DFT results

K$_2$Bi$_2$Ta$_2$WO$_{12}$ (space group R-3); HSE06; calculated band gap E$_g$ 3.69 eV
LiBiO$_2$ (space group Ibam); HSE06; calculated band gap E$_g$ 3.16 eV
Ca$_6$La$_6$O$_3$(BO$_3$)$_8$ (space group Cm); HSE06; calculated band gap E$_g$ 6.23 eV
SbSeBr (space group C2/m), spin polarization neglected; r2SCAN+rVV10; calculated band gap E$_g$ 1.17 eV; vs experiment: SbSeBr (SbSI type, Pnma): band gap 1.84 eV